Compound  System  Method  Remark  Surface-modification-induced change in vacuum level relative to the electrostatic potential at the slab center [eV]
rearranged bare monoclinic HfO2(001) after adsorption of 17.1 HF/nm²  surface unit cell of 1.05 nm²  rev-vdW-DF2//r2SCAN+rVV10  a rebuilt layer, which a real surface needn't reach  -1.11
rearranged variant of OH/a-SiO2 after 0.7 F-for-OH substitutions per nm²  surface unit cell of 1.45 nm²  rev-vdW-DF2//r2SCAN+rVV10  one patch of a glass that a learned potential made  0.16
surface-hydroxylated m-ZrO2(-111) having 4.5 bridging hydroxyls (OH) per nm² and then taking up 0.8 HF/nm²  surface unit cell of 1.33 nm²  HSE06//r2SCAN+rVV10  a rebuilt layer, which a real surface needn't reach  0.12
β-Si3N4(0001) with 6.0 NH2 and 6.0 NH per nm², in which F has replaced 4.0 NH2 per nm²  surface unit cell of 1.50 nm²  rev-vdW-DF2//r2SCAN+rVV10  -  1.19
initially bare Si(100), with buckled dimers (p(2×2)), after adsorbing 8.5 F per nm²  1.18 nm² cell  HSE06//r2SCAN+rVV10  a rebuilt layer, which a real surface needn't reach; r2SCAN+rVV10 missed its lab check on level shifts  1.36
α-Al2O3(0001) following HCl adsorption on the bare surface to θ = 10.2 nm⁻²  surface unit cell of 1.37 nm²  rev-vdW-DF2//r2SCAN+rVV10  a rebuilt layer, which a real surface needn't reach  1.87
AlN(10-10), with one OH on each top Al and one H on each top N, after adsorbing 1.1 HCl per nm²  surface unit cell of 0.93 nm²  r2SCAN+rVV10  the starting surface has a lower form  0.37
initially bare rutile TiO2(110), after adsorbing 0.9 HBr per nm²  1.15 nm² cell  RPBE//r2SCAN+rVV10  sensitive to the slab's thickness  0.16